Computed values

r2SCAN predicts that HfO2 in No. 14 (baddeleyite structure, axes a < b < c, β = 100°, in shear on (101) along [010], other stresses relaxed) has an E_strain at shear strain γ = 1.4% of 0.7 meV per atom, an E_strain at shear strain γ = 3.5% of 4.6 meV per atom, an E_strain at shear strain γ = 7% of 18.1 meV per atom, an E_strain at shear strain γ = 10.5% of 39.6 meV per atom, an E_strain at shear strain γ = 14% of 67.4 meV per atom and an E_strain at shear strain γ = 15.8% of 82.8 meV per atom.